According to DFT-PBEsol, magnesium hafnate (MgHfO3) (#12) has a mean nearest-neighbor distance d_NN(Hf) of 1.954 Å.